DFT results

- Al3Co2Mn5V2 (space group I-4m2), (101) facet: DFT-r2SCAN surface energy 2.2 J/m²